When trigonal Mg3Cd3Se5Te [P3m1] (-2.4% strain along the [0001] axis, no transverse cell relaxation) is calculated with LDA, the axial stress under uniaxial loading (tensile positive) is -1.837 GPa. When trigonal Ti2Sn3S7Se3 [P3m1] (-1.5% uniaxial strain parallel to [11-20]) is calculated with rVV10, the axial stress under uniaxial loading (tensile positive) is -1.597 GPa.